Calculated properties

A two-dimensional (2D) nanosheet of ZrNBr was studied in LDA, where its lattice constant a equals 3.566 Å, its lattice constant b equals 4.069 Å and its height between the outermost atoms equals 5.879 Å.
Within PBE, Sb5As3 [R3m] is found to have a volume of 28.5 Å³/atom.
A neutral Hf-on-Ti antisite in TiHfCN [R3m] (28-atom cell) was studied in r2SCAN, where its mean outward shift of the defect site's first shell of neighbours equals 0.033 Å and its largest shift of a host atom equals 0.037 Å.
Within LAK, the neutral Se vacancy (VSe) (next to 3 Sb) in a sheet of GeSb2Se2Te2 (periodic cell with 28 atoms) (remark: doubtful) is found to have an ionization potential of 5.90 eV.
A two-dimensional (2D) nanosheet of ZrF2 was studied in PBEsol, where its highest zone-centre vibration of the computed cell equals 520.8 cm⁻¹.
Within PBEsol, LiGaS2 [P-3m1] is found to have a hole mass (harmonic mean over directions) of 0.517 m_e, a shear modulus (Hill average) of 35.30 GPa, a Young's modulus (Hill average) of 89.52 GPa, an elastic constant C11 of 145.2 GPa and an elastic constant C12 of 55.40 GPa.
monoclinic HfSnO4(010) surface [P2_1/m] (slab thickness = 7.0 Å) was studied in PBEsol, where its computed band gap equals 2.77 eV.
A two-dimensional (2D) nanosheet of rhombohedral BiSbTe3 [R3m] (N = 2 layers) was studied in PBEsol+D3(BJ) (remark: doubtful: it includes the strain energy of another functional's geometry), where its cleavage energy equals 0.73 J/m2.
O substituting for N (ON) in orthorhombic Ta2CN [Pmma] (1-in-8 replacement) was studied in MACE-MPA-0 (machine-learned potential), where its substitution energy equals -0.83 eV.
Within PBEsol, the (110) surface of bcc Fe [Im-3m] (10.0 Å film) (remark: doubtful: it includes the strain energy of another functional's geometry) is found to have a surface energy of 2.90 J/m2. In the lab, Fe (Im-3m) shows a mean surface energy of 1.95 J/m².
Within r2SCAN, Sn substituting for Sb (SnSb) in rhombohedral InGaAsSb [R3m] (1-in-7 replacement) is found to have a density of states within about 0.4 eV of the Fermi level of 0.137 states/eV per atom.
Within optB88-vdW, monoclinic Hf3TiN4 [Cm] is found to have a computed band gap of 0.00 eV.